DFT results

We ran PBEsol+DMFT on Au5NiAs (space group P4/mmm) and found that its maximum long-time d-shell magnetic moment in the paramagnetic phase is 0.551 μB, its largest instantaneous d-electron local moment is 0.995 μB and its mass enhancement m*/m is 1.881.
We ran GGA-PBEsol on Cu<sub>3</sub>BrI<sub>2</sub> (space group Imm2) and found that its direction-averaged hole mass m<sub>h</sub> (harmonic mean) is 0.424 m0, its VRH shear modulus G is 15.28 GPa, its VRH-averaged elastic modulus E is 41.62 GPa, its Poisson's ratio (Hill) is 0.362 and its longitudinal wave speed c<sub>L</sub> in a polycrystal is 3.469 km/s.
When Zr<sub>7</sub>Cr<sub>6</sub> (space group R-3m) is calculated with MACE-MPA-0 (machine-learned potential), the c<sub>44</sub> is 28.24 GPa, the Poisson's ratio (Hill) is 0.382, the longitudinal wave speed c<sub>L</sub> in a polycrystal is 4.633 km/s, the S-wave velocity of the polycrystalline material is 2.028 km/s and the Debye temperature derived from elastic moduli is 260.4 K.
We ran SG4 on ordered Cd<sub>0.5</sub>Mg<sub>0.5</sub>Se<sub>0.5</sub>Te<sub>0.5</sub> (space group R3m) and found that its direction-averaged hole mass m<sub>h</sub> (harmonic mean) is 0.252 m0.
We ran r²SCAN on CaMg<sub>2</sub>S<sub>3</sub> (space group C2/m) and found that its direction-averaged hole mass m<sub>h</sub> (harmonic mean) is 0.554 m0, its VRH shear modulus G is 48.17 GPa, its VRH-averaged elastic modulus E is 118.1 GPa, its Poisson's ratio (Hill) is 0.226 and its longitudinal wave speed c<sub>L</sub> in a polycrystal is 7.189 km/s.
When Na2Ni2TeO6 (space group C2/m) is calculated with r²SCAN, the highest spin magnetic moment among all atomic sites is 1.660 μB.
We ran GGA-PBEsol on Pt2PbSn (space group Fdd2) and found that its D(E) averaged from about 0.4 eV below to about 0.4 eV above E<sub>F</sub> is 0.424 states/eV per atom, its VRH shear modulus G is 39.53 GPa, its VRH-averaged elastic modulus E is 107.5 GPa, its Poisson's ratio (Hill) is 0.360, its longitudinal wave speed c<sub>L</sub> in a polycrystal is 3.572 km/s and its S-wave velocity of the polycrystalline material is 1.669 km/s.
We ran GGA-PBEsol on BeSnPAs (space group Cc) and found that its theoretical E<sub>g</sub> (direct) is 0.806 eV.